DFT results

According to ωB97M-V//r²SCAN+rVV10, the etch step *Sr + *OH + HCl(g) → *Sr-Cl + H2O(g) (HCl turning OH into H2O, with its Cl going to Sr; once the site has reacted with 1 HCl) on bare tetragonal SrTiO3(001), SrO-ended (1.21 nm² cell) (remark: not checked against measurements; a barrierless path may exist; a higher saddle may lie on the way; the saddle covers only a later part of the step) has an activation barrier (from the adsorbed state) of 0.17 eV, a transition-state energy (relative to the separated reactants) of -0.39 eV and an overall barrier (largest rise from any state to a later one, desorption included) of 1.03 eV. At the PBEsol + Boltzmann transport with a constant mean free path level, TiOsSi (space group Ima2) (r2SCAN structure, axes c < a < b) (remark: not checked against measurements) shows a transverse orbital magnetoresistance Δρ/ρ (averaged over three axes, with field times mean free path at 100 T nm) of 1.9 %, a transverse orbital magnetoresistance Δρ/ρ (averaged over three axes, with field times mean free path at 1000 T nm) of 52 %, a longitudinal orbital magnetoresistance Δρ/ρ (averaged over three axes, with field times mean free path at 100 T nm) of 0.67 % and a longitudinal orbital magnetoresistance Δρ/ρ (averaged over three axes, with field times mean free path at 1000 T nm) of 14 %. According to r²SCAN+rVV10, the ligand transfer F* + AlCl(CH3)2 → CH3* + AlFCl(CH3), which hands CH3 to a top Al atom (originally bonded to 5 F) on five-coordinate site of α-AlF3(01-12) (1.92 nm^2 surface supercell) (remark: this method missed its lab check on barriers; a higher saddle may lie on the way; the saddle may be that of another motion) has an activation barrier (from the adsorbed state) of 0.67 eV, a transition-state energy (relative to the separated reactants) of -1.53 eV, a reverse barrier (from the adsorbed products) of 0.49 eV and an overall barrier (largest rise from any state to a later one, desorption included) of 3.09 eV. According to optB88-vdW//rev-vdW-DF2, the reaction CuCl* + BH2* → Cu* + BH2Cl* on Cu(111) (remark: the same calculation in rev-vdW-DF2 missed its lab check; the saddle is only one stage's, and another may be higher; DFT didn't follow the whole path) has an activation barrier from the separately adsorbed reactants of 0.10 eV. According to r²SCAN, an O atom (bonded to 4 Zn at 1.89 to 2.02 Å) in amorphous In-Zn-O with In:Zn = 1:5 (defect-free, melt-quenched sample 2) (remark: such values missed their lab check; a learned potential made the glass) has a quadrupole coupling C_Q of ¹⁷O of -1.49 MHz and a field-gradient asymmetry η of 0.69. At the rev-vdW-DF2 level, adsorbed CH3Br on the Si termination of C49-TiSi2(021) (indexed with a < c < b) (remark: this method missed its lab check) shows an adsorption energy (negative if bound) of -0.39 eV and a formation energy (against CH4(g), HBr(g) and H2(g)) of 0.37 eV. At the HSE06 on r²SCAN+rVV10 geometries level, Pca2_1 ZrO2:(Al,Ga) with 6.25% Al and 6.25% Ga on the cation sublattice and 3.12% charge-compensating V_O on the O sublattice (stress-free, one Zr28Al2Ga2O62 SQS, homogeneous ferroelectric reversal, oxygen shifting across the cation planes via the Pbcm phase) (remark: the polar phase is strongly distorted; includes an atom's hop to another site) shows a calculated band gap (at the transition state) of 5.12 eV. At the RPBE//r²SCAN+rVV10 level, the reaction Zn* + 2 F* + 2 Hacac(g) → Zn(acac)2(g) + 2 HF(g) at the added Zn atom (originally bonded to 5 F) on ZnF2(110) surface with one added formula unit of ZnF2 (1.65 nm^2 surface supercell) (remark: r2SCAN+rVV10 missed its lab check on which materials etch) shows an overall reaction energy per atom removed of 0.20 eV.